Simulation summary

When an O atom (neighbours Ga at 1.82 Å (which has 4 O), Zn at 1.94 Å (4 O), In at 2.13 Å (4 O); 2.93 Å from the defect) at an O vacancy holding one H (charge -1; as H on metal; the missing O was bonded to 1 In and 2 Ga; nearest metals Ga at 1.6 Å, In at 2.1 Å, Ga at 2.5 Å, Zn at 3.4 Å and In at 3.5 Å) in amorphous InGaZnO4 of low density (5.53 g/cm³) is calculated with HSE06 ΔSCF on r2SCAN geometries (remark: not checked against measurements; a learned potential made the glass; metals trap two of the electrons, and in HSE06 such forms are almost never as stable as charge +1; includes a lasting rearrangement of the glass; without the cell's charged background, about 0.2 eV higher per unit of positive charge), the O 1s XPS binding energy shift vs. the mean over O atoms in the defect-free film is 0.04 eV. When an O atom (neighbours Ga at 1.80 Å (which has 4 O), Ga at 1.80 Å (4 O); 2.92 Å from the defect) at interstitial H (charge -1; as H on metal; nearest metals Ga at 1.7 Å, Zn at 1.8 Å, Zn at 2.7 Å, Ga at 3.0 Å and Ga at 3.1 Å) in non-crystalline In–Ga–Zn oxide with [In]:[Ga]:[Zn] = 2:2:1 is calculated with HSE06 ΔSCF on r2SCAN geometries (remark: not checked against measurements; a learned potential made the glass; usually not the lowest form at this charge; without the cell's charged background, about 0.2 eV higher per unit of positive charge), the O 1s XPS binding energy shift vs. the mean over O atoms in the defect-free film is -0.28 eV. We ran r2SCAN ΔSCF on a hydroxyl's O at interstitial H (charge -1; with two electrons trapped on metals) in amorphous In-Ga-Zn oxide (In:Ga:Zn = 2:1:2) (remark: a learned potential made the glass; without the cell's charged background, about 0.2 eV higher per unit of positive charge; most sites may ionize in a larger cell; some sites aren't minima in HSE06; most sites include a lasting rearrangement of the glass; most sites are probably less stable than at charge +1) and found that its average O 1s chemical shift from the mean oxygen binding energy in the defect-free film (16 sites) is 0.94 eV, its minimum ΔEB(O 1s) over 16 sites, referenced to the mean for O in the defect-free film is 0.00 eV, its highest of 16 site-resolved oxygen 1s binding-energy shifts, with the oxygen mean in the defect-free film taken as zero is 1.73 eV, its O 1s core-level binding energy shift relative to the O average in the defect-free film, averaged over the 3 sites bonded to 2 In and 1 Zn is 0.86 eV, its O 1s core-level binding energy shift relative to the O average in the defect-free film, averaged over the 3 sites bonded to 1 In and 1 Zn is 0.35 eV and its O 1s core-level binding energy shift relative to the O average in the defect-free film, averaged over the 3 sites bonded to 1 In and 2 Zn is 1.03 eV. When an added O atom (bonded to 6 Ti at 2.02 to 2.11 Å; 2.1 Å into the electrode from the electrode's outer plane) at O on C's site (2.1 Å into the electrode from the electrode's outer plane) in a stack of monoclinic HfO2(001) between Ti3AlC(001) electrodes is calculated with PBEsol ΔSCF on r2SCAN geometries (remark: atoms' shifts narrowly missed their lab check; one small model of the interface; the stack's own moments are left out; the shift's zero is unsure by a few tenths of an eV; includes this model's interface dipole), the O 1s core-level shift relative to the mean binding energy 3 to 5.5 Å from the metal in defect-free monoclinic HfO2(001) is 0.85 eV, the initial-state part of the O 1s XPS chemical shift, measured from the mean line position 3–5.5 Å away from the metal in (001)-oriented monoclinic HfO2 with the defect absent is 1.38 eV and the final-state part of the O 1s CLS vs. the mean line in pristine m-HfO2(001) at 3–5.5 Å from the metal is -0.53 eV. When a Sb-on-Zr substitution in monoclinic zirconia (P21/c) (charge +1, atom: O with 1 Sb at 2.03 Å and 3 Zr at 2.26 to 2.45 Å, 2.0 Å from the defect) is calculated with HSE06 ΔSCF on r2SCAN geometries (remark: such values missed their lab check), the oxygen 1s core-electron binding energy minus its value at the same site in the defect-free lattice is 0.64 eV and the ΔEB(O 1s) relative to the perfect-crystal O site average is 0.89 eV. We ran r2SCAN ΔSCF on an O atom (neighbours Ga at 1.85 Å (which has 5 O), Ga at 1.87 Å (4 O), Ga at 1.92 Å (5 O)) in Ga2O3 in the amorphous phase (quenched structure 3, no defects) (remark: not checked against measurements; a learned potential made the glass) and found that its O 1s XPS binding energy shift vs. the mean over O atoms in the defect-free film is -0.22 eV. When an O atom (neighbours Ga at 1.82 Å (which has 4 O), Ga at 1.88 Å (4 O), Ga at 2.04 Å (4 O); 2.3 Å from the defect) at an O vacancy (charge 0; the missing O was bonded to 3 Ga; nearest metals Ga at 1.5 Å, Ga at 1.6 Å, Ga at 2.2 Å, Ga at 3.5 Å and Ga at 3.9 Å) in amorphous In-Ga-O with In:Ga = 1:5 is calculated with HSE06 ΔSCF on r2SCAN geometries (remark: not checked against measurements; a learned potential made the glass), the O 1s XPS binding energy shift vs. the mean over O atoms in the defect-free film is 0.04 eV. We ran RPBE ΔSCF on r2SCAN+rVV10 geometries on an O atom (bonded to H, and to 3 Al of the surface) of intact adsorbed OH on pristine Al(111) (adsorption density 0.91 nm⁻²) (remark: not checked against measurements) and found that its O 1s binding energy shift relative to O bonded to 2 H in gas-phase H2O, with the work function of the adsorbate-free surface added is -2.92 eV.